Q: What does hybrid DFT (HSE06) give for monoclinic Sc4CoRh5Sn4 in Pm (remark: doubtful: it includes the strain energy of another functional's geometry)?
A: The formation energy is -1.0 eV per atom.